* monoclinic ZrO$_{2}$ in P2$_{1}$/c, Va$_{\mathrm{O}}$–F$_{\mathrm{O}}$ center, charge 0, spin 1/2, on the O site with 4 Zr at a mean 2.21 Å and the O site with 3 Zr at a mean 2.09 Å, about C1 symmetry, nucleus: Zr with 6 O at 2.04 to 2.31 Å, 3.33 Å from the atom with the most spin: PBEsol on HSE06 geometries (remark: not checked against measurements) quadrupole coupling eQVzz/h of ⁹¹Zr -21.9 MHz